Computed values

r2SCAN meta-GGA predicts that KBr₂F₁₁ (I4/mcm) has a conduction-band density-of-states effective mass of 3.6 m_0, a 300 K effective density of conduction-band states N_C of 1.7e+20 cm^-3, an energy difference between the first and second conduction bands of 0.13 eV, a hole effective mass m_h* of 40 m_0, a density of states effective mass of holes of 28 m_0 and a valence band effective density of states N_v at 300 K of 3.7e+21 cm^-3.
r2SCAN shifted to the HSE06 gap gives Li2ZrTeO6 (R3) a long-wavelength refractive index of 1.92, an ion-clamped dielectric constant of 3.69, a n at 589 nm of 1.95, a zero-frequency electronic birefringence Δn(0) of 0.010, a birefringence value (Δn) at λ = 589 nm of 0.013 and a V_d of 40.